r²SCAN+rVV10 predicts that AlN(10-10), with one NH2 on each top Al and one H on each top N, after replacing 1.1 NH2 per nm² by Cl (0.93 nm² cell) has a number of severed backbonds in the slab cell of 0.0.